2H-tungsten sulfide selenide
functional: r2SCAN+D4
CBM effective mass: 0.55 mₑ